r2SCAN shifted to the HSE06 gap gives ZnBi2O4 (space group No. 12) a direct absorption onset at α = 1 μm⁻¹ of 4.01 eV, a calculated onset energy in excess of the band gap E_g of 1.01 eV, a direct absorption onset at α = 10 μm⁻¹ of 4.42 eV, an optical absorption coefficient for vertical transitions at a wavelength of 589 nm of 0.00 per μm and a η_max of an ideal 0.5 μm thick solar cell (direct transitions only) of 0.3 %.
r2SCAN shifted to the HSE06 gap predicts that K2TeF6 (space group No. 159) has a direct absorption onset at α = 1 μm⁻¹ of 6.04 eV, a calculated onset energy in excess of the band gap E_g of 0.02 eV, a direct absorption onset at α = 10 μm⁻¹ of 6.25 eV, an optical absorption coefficient for vertical transitions at a wavelength of 589 nm of 0.00 per μm and a η_max of an ideal 0.5 μm thick solar cell (direct transitions only) of 0.0 %.
r2SCAN shifted to the HSE06 gap predicts that Zr2ON2 (space group No. 1) has a direct absorption onset at α = 1 μm⁻¹ of 3.24 eV, a calculated onset energy in excess of the band gap E_g of 0.49 eV, a direct absorption onset at α = 10 μm⁻¹ of 3.87 eV, an optical absorption coefficient for vertical transitions at a wavelength of 589 nm of 0.00 per μm and a η_max of an ideal 0.5 μm thick solar cell (direct transitions only) of 2.9 %.
r2SCAN+rVV10 shifted to the HSE06 gap predicts that C12H22Co5O14 (space group No. 2) has a direct absorption onset at α = 1 μm⁻¹ of 4.69 eV, a calculated onset energy in excess of the band gap E_g of 0.03 eV, a direct absorption onset at α = 10 μm⁻¹ of 5.00 eV, an optical absorption coefficient for vertical transitions at a wavelength of 589 nm of 0.00 per μm and a η_max of an ideal 0.5 μm thick solar cell (direct transitions only) of 0.0 %.